With r2SCAN, we obtain for CsRb4AuSn4 in I-4 (temperature: 300, doping: 20) a complexity factor with 10²⁰ holes per cm³ at 300 K of 2.6, a peak power factor with holes at 300 K for 10 fs of 12.4 μW/(cm K²), a peak power factor with holes at 300 K for 10 fs along the best axis of 34.6 μW/(cm K²) and a ratio of the best axis's peak power factor with holes at 300 K to the worst axis's at that doping of 25.3.